Computed values

Calculations on a defect pair of B on the Ga site and Li on the Ga site in α-GaN (charge state -2, C1 symmetry) with PBEsol at r²SCAN's lattice (remark: further local modes may be missing) yield a shortest B–N bond length at the defect of 1.561 Å.